We ran r2SCAN+rVV10 on Cd single atom on a free-standing 1H-MoSe₂ monolayer with a single O-for-Se substitution in the top Se layer (where it lands from above) and found that its Cd Bader charge is 0.22 e, its Hirshfeld atomic spin moment, Cd is 0.00 Bohr magnetons, its net magnetic moment (spin) is 0.0 Bohr magnetons and its closest Cd–O distance is 2.53 Å.
When lone cadmium adatom on suspended monolayer 1H-WSe₂ with one W and three of its coordinating Se atoms missing, cut from the upper surface (where it lands from above) is calculated with r2SCAN+rVV10, the Cd Bader charge is 0.41 e, the Hirshfeld atomic spin moment, Cd is 0.00 Bohr magnetons, the net magnetic moment (spin) is 0.0 Bohr magnetons, the closest Cd–Se distance is 2.59 Å and the closest Cd–W distance is 2.88 Å.